First-principles data

ωB97X-D3(BJ) gives the gas-phase ligand exchange BBr3 + AlI3 → BBr2I + AlBrI2 a relative entropy ΔS of the singlet TS in step 1 of 2 at 298 K and 1 bar (separated reactants as zero) of -173.2 J/(mol K) and a zero-point energy contribution to the transition-state enthalpy relative to the separated reactants (singlet pathway, step 1 of 2) of 0.2 kJ/mol.